{"compound": "Hg2Mg3Se5(001)", "space_group": "I-4m2", "system": "terminated by half a layer of Hg, with Se and Mg beneath, from the bulk band edges", "method": "r²SCAN+rVV10", "electron affinity [eV]": 4.79}
{"compound": "BaC2O6Zn(10-14)", "space_group": "R-3", "system": "O-terminated, with O and CO beneath, from the bulk band edges", "method": "HSE06", "electron affinity [eV]": 1.40}
{"compound": "O4WZn2(110)", "space_group": "C2/c", "system": "Zn-terminated, with O beneath, from the bulk band edges", "method": "HSE06", "electron affinity [eV]": 2.43}
{"compound": "Cu6S8SnW(110)", "space_group": "F-43m", "system": "terminated by half a layer of Cu4S4, with Cu2SnWS4 beneath, from the bulk band edges", "method": "HSE06", "electron affinity [eV]": 4.05}
{"compound": "BaCoN3", "space_group": "C2/m", "system": "(001) surface, ending in N over N and Ba, from the bulk band edges", "method": "HSE06", "electron affinity [eV]": 2.50}
{"compound": "Ca3Al2N4", "space_group": "C2/c", "system": "(101) surface, ending in Al over N, from the bulk band edges", "method": "r2SCAN", "electron affinity [eV]": 0.20}
{"compound": "O6RhSrTe(10-12)", "space_group": "P-31c", "system": "terminated by 4 O, with RhTe beneath, from the bulk band edges", "method": "HSE06", "electron affinity [eV]": 4.54}
{"compound": "Cd2Sn2SbP3", "space_group": "C2", "system": "(20-1) surface, ending in half a plane of P over Sn, from the bulk band edges", "method": "r²SCAN+rVV10", "electron affinity [eV]": 4.40}
{"compound": "Ag2F7FeZn weberite(010)", "system": "terminated by half a layer of F, with half a layer of AgZn, half a layer of F and 2 F beneath, from the bulk band edges", "method": "r²SCAN+U", "electron affinity [eV]": 4.77}
{"compound": "AlCu4Ga3Se8(112)", "space_group": "P1", "system": "Cu2Ga2Se4-terminated, with Cu2GaAlSe4 beneath, from the bulk band edges", "method": "HSE06", "electron affinity [eV]": 4.13}
{"compound": "As4CdMgSn2(001)", "space_group": "I-4", "system": "terminated by half a layer of As, with MgSn beneath, from the bulk band edges", "method": "HSE06", "electron affinity [eV]": 4.57}
{"compound": "Ni2O4Ti(110)", "space_group": "Fd-3m", "system": "terminated by half a layer of NiO2, with NiTiO2 beneath, from the bulk band edges", "method": "r²SCAN+U", "electron affinity [eV]": 2.97}
{"compound": "K4Mo2O6S2·3H2O(001)", "space_group": "C2/c", "system": "OH-terminated, with K beneath, from the bulk band edges", "method": "r2SCAN", "electron affinity [eV]": 2.62}
{"compound": "O4TaY(001)", "space_group": "P21/c", "system": "O-terminated, with O and YTa beneath, from the bulk band edges", "method": "r2SCAN", "electron affinity [eV]": 3.35}
{"compound": "FeKNa2O3(001)", "space_group": "Pnma", "system": "terminated by 2 Na, with O beneath, from the bulk band edges", "method": "HSE06", "electron affinity [eV]": -1.54}
{"compound": "Y2MnCrO6", "space_group": "P21/c", "system": "(010) surface, ending in 2 O over Y, pattern: 1 of 2 that end so, from the bulk band edges", "method": "r²SCAN+U", "electron affinity [eV]": 4.04}
{"compound": "TiVO3", "space_group": "R-3", "system": "(10-11) surface, ending in O over V, from the bulk band edges", "method": "HSE06", "electron affinity [eV]": 2.53}
{"compound": "MoO6Y2(001)", "space_group": "P42/mnm", "system": "Y-terminated, with 2 O beneath, from the bulk band edges", "method": "r2SCAN", "electron affinity [eV]": 1.87}
{"compound": "double perovskite La2NaO6Os(11-3)", "system": "O-terminated, with 2 O beneath, from the bulk band edges", "method": "r2SCAN", "electron affinity [eV]": 3.32}
{"compound": "stannite CuZn2InS4", "space_group": "I-42m", "system": "(101) surface, ending in half a plane of Cu over S, from the bulk band edges", "method": "HSE06", "electron affinity [eV]": 4.14}
{"compound": "antiperovskite ClNa3O(210)", "system": "NaCl-terminated, with Na2O beneath, from the bulk band edges", "method": "HSE06", "electron affinity [eV]": 1.62}
{"compound": "B12ClCs3H12(10-11)", "space_group": "R-3m", "system": "terminated by half a layer of Cs2Cl, with H beneath, from the bulk band edges", "method": "r2SCAN", "electron affinity [eV]": 0.18}
{"compound": "cubic AgNbO3(210)", "system": "terminated by half a layer of AgO, with NbO2 beneath, from the bulk band edges", "method": "r2SCAN", "electron affinity [eV]": 4.48}
{"compound": "Cu2HfTe3(100)", "space_group": "C2/m", "system": "Cu-terminated, with Te beneath, from the bulk band edges", "method": "r2SCAN", "electron affinity [eV]": 4.33}
{"compound": "F4Mn(101)", "space_group": "I41/a", "system": "terminated by 2 F (out of 3 F), with F, F (out of 3 F) and Mn beneath, from the bulk band edges", "method": "r²SCAN+U", "electron affinity [eV]": 8.02}
{"compound": "BBaF2GaO3(0001)", "space_group": "P63/m", "system": "F-terminated, with Ba beneath, from the bulk band edges", "method": "r2SCAN", "electron affinity [eV]": 0.40}
{"compound": "FeSi-type OsSi(111)", "space_group": "P213", "system": "Os-terminated, with 3 Si beneath, from the bulk band edges", "method": "HSE06", "electron affinity [eV]": 3.80}
{"compound": "CuO8P2Ti(011)", "space_group": "P21/m", "system": "terminated by half a layer of O, with Cu, half a layer of O and P beneath, from the bulk band edges", "method": "r2SCAN", "electron affinity [eV]": 6.85}
{"compound": "PbPo", "space_group": "Fm-3m", "system": "(100) surface, ending in PbPo over PbPo, from the bulk band edges", "method": "HSE06", "electron affinity [eV]": 4.15}
{"compound": "double perovskite Ba2BiO6Y(110)", "system": "terminated by half a layer of O, with half a layer of O and Ba2YBiO2 beneath, from the bulk band edges", "method": "r2SCAN", "electron affinity [eV]": 3.50}
{"compound": "O5STi(010)", "space_group": "C2/c", "system": "terminated by 2 O, with 2 O and Ti beneath, from the bulk band edges", "method": "HSE06", "electron affinity [eV]": 5.03}
{"compound": "MnO6Sr2Zr(311)", "space_group": "Fm-3m", "system": "terminated by SrO2 (out of SrO3), with Zr beneath, from the bulk band edges", "method": "r²SCAN+U", "electron affinity [eV]": 3.46}